- HgMgTe2 in No. 31: HSE06 hybrid DFT unit cell dimension a 4.620 Å, lattice parameter b 9.187 Å, length of lattice vector c 6.509 Å, density 5.772 g/cc, nearest-neighbor distance averaged over all atoms 2.809 Å, shortest interatomic distance 2.798 Å
- Y9Al3N2 in P-3m1, neutral Y vacancy (13-fold site), 28-atom cell, from the pure elements: DFT-LDA (remark: doubtful: it includes the strain energy of another functional's geometry) formation enthalpy 2.4 eV